Computed values

## InAl2BSb4 (P3m1, No. 156)
TM results
DOS within ~0.2 eV of E_F: 0.132 states/eV per atom

## Co-Ga compound CoGa2 (P4/mmm, No. 123), biaxially strained by +2% in the (110) plane, cell otherwise fixed
r²SCAN results
DOS within ~0.2 eV of E_F: 0.527 states/eV per atom
avg. Fermi velocity v_F: 5.344 10⁵ m/s
direction-averaged Drude plasma frequency: 5.720 eV
ρ_0λ averaged over transport directions: 9.740 10⁻¹⁶ Ω m²
E_strain: 11.70 meV/atom
avg. in-plane stress (+ = tension): 6.064 GPa